Ti3B3N(001) (Cmcm), 4.5 Å thick layer by r2SCAN+D3(BJ)-ATM -> surface energy 3.65 J/m2
Hf2ZnC (P63/mmc), (10-10) surface, 5.6 Å film by DFT (r2SCAN) -> surface energy 2.05 J/m2
AuSbTe(110) (C2/c), 12.6 Å thick layer by DFT (r2SCAN) -> surface energy 0.21 J/m2
HfNb3CN2(100) (Imm2), 11.0 Å thick layer by MACE-MPA-0 (machine-learned potential) -> surface energy 1.60 J/m2